Simulation summary

- GaAl4B3Sb8 (No. 8): r2SCAN+D4 (remark: doubtful: it includes the strain energy of another functional's geometry) formation energy 0.15 eV per atom
- MnPt5Sb (No. 123): DFT-r2SCAN formation energy -0.46 eV per atom
- MgPt4Zn3 (I4/mmm): MACE-MPA-0 (machine-learned potential) formation energy -0.65 eV per atom
- Co5GaAs (No. 123): rVV10 formation energy 0.03 eV per atom
- Nb5Se4 (I4/m): DFT (LDA) (remark: doubtful: it includes the strain energy of another functional's geometry) formation energy -0.73 eV per atom
- Ba2Au4InSi3 (P-4m2): DFT-PBEsol formation energy -0.52 eV per atom
- InSb5Te9 (No. 156): rVV10 formation energy -0.14 eV per atom
- TiRhCoTl (No. 216): SevenNet-0 (machine-learned potential) formation energy -0.21 eV per atom
- CaPt3B (No. 99): WC (remark: doubtful: it includes the strain energy of another functional's geometry) formation energy -0.73 eV per atom
- IrCuMgGa (No. 119): RPA@r2SCAN formation energy -0.31 eV per atom
- Ga7AlAs2Sb6 (Pm): PET-OMAD-S+D3(BJ) (machine-learned potential) formation energy -0.10 eV per atom
- Mg2Fe3Ga (R-3m): MS-PBEl formation energy -0.05 eV per atom